compound & space group & case & functional & result \\
\hline
Y$_{2}$CoNi$_{4}$Si$_{3}$ & P-4m2 & at a pressure of 2 GPa & TASK & DOS near E$_{F}$ (about ±0.2 eV) 0.557 states/eV per atom; spin polarization near the Fermi level -19.83 %; largest atomic spin magnetic moment 2.000 μ_B \\
ZrPdGa & P63/mmc & - & HSE06 & DOS near E$_{F}$ (about ±0.2 eV) 0.452 states/eV per atom \\